1. gaseous GeH3(OiPr)⁻, doublet, anion of: isopropoxygermane: ωB97X-D3(BJ) (remark: the ion is at best metastable) maximum bond angle θ(H-Ge-O) 164 deg